DFT results

anticotunnite Mg2Si, Pb atom occupying a Mg lattice site (Pb_Mg) (12-fold site), 1-in-16 replacement | HSE12s | density of electronic states g(E) within roughly 0.4 eV on either side of the Fermi level 0.182 states/eV per atom
La6NiSn2 in Fm-3m, (111) surface, 5.9 Å film | SG4 | density of electronic states g(E) within roughly 0.2 eV on either side of the Fermi level 1.518 states/eV per atom